{"formula": "MoPt2-type Pt2V", "case": "(0 0 1) surface, Pt-terminated, with V beneath", "xc": "r2SCAN", "surface formation energy [J/m^2]": 2.20}